First-principles data

Q: What does r2SCAN ΔSCF on r2SCAN+rVV10 geometries give for a Nb atom (bonded to 5 Cl, and to O of the surface) of intact adsorbed NbCl5 on HfO2 (amorphous, 6.7 surface OH per nm²) (coverage 0.84 per nm²) (remark: not checked against measurements; one small patch, and a learned potential made the glass; a bond of the surface opens; less sure for a transition metal in a compound)?
A: The Nb 3d5/2 CLS in the initial-state approximation, relative to Nb bonded to 5 Cl in an isolated NbCl5 molecule is -1.68 eV.